First-principles data

BaTa₂Sb₂O₁₁ in Cm; MS-B86bl; calculated lowest direct band-gap energy E_dir: 2.945 eV
AlF₂Br in C2/m; HSE06+D3; calculated lowest direct band-gap energy E_dir: 5.882 eV
Al₂Ti₂O₇ in C2/c; sX-LDA; calculated lowest direct band-gap energy E_dir: 5.442 eV
CuScTe2 in I-42d; HSE06 hybrid DFT; calculated lowest direct band-gap energy E_dir: 2.007 eV
C8O4Se2 in Pnnm; r2SCAN+D3(BJ); calculated lowest direct band-gap energy E_dir: 1.445 eV
wurtzite zinc monoxide in P6₃mc, +2.25% shear, axes [11-20] and [1-100]; TPSSh; calculated lowest direct band-gap energy E_dir: 1.693 eV [experimental value: unstrained ZnO (P63mc): band gap = 3.4 eV (298 K)]
TlLi₂BiCl₆ in R-3; r2SCAN meta-GGA; calculated lowest direct band-gap energy E_dir: 3.741 eV
C₆Br₄O₆Ru₂ in C2/m; PBE0; calculated lowest direct band-gap energy E_dir: 4.330 eV
PtS₂Cl₆ in P-1; HSE06+D3(BJ); calculated lowest direct band-gap energy E_dir: 3.122 eV
BiF3 in Cmcm; HSE06+D3; calculated lowest direct band-gap energy E_dir: 6.397 eV; median ħω of optical transitions: 9.887 eV
BaSe2O in P-421m; r2SCAN meta-GGA; calculated lowest direct band-gap energy E_dir: 0.355 eV
lithium hexafluorostannate (Li₂SnF₆) in P321; GW (G0W0 from r2SCAN); calculated lowest direct band-gap energy E_dir: 10.15 eV